DFT results

Within HSE06, HfSnMoO6 (space group P4_2nm) is found to have a theoretical least direct gap of 1.90 eV. Within r²SCAN+rVV10, EuIn2P2 (space group P6_3/mmc) is found to have a log moment slope with log volume of 0.01 and a hydrostatic bulk modulus of 60.6 GPa.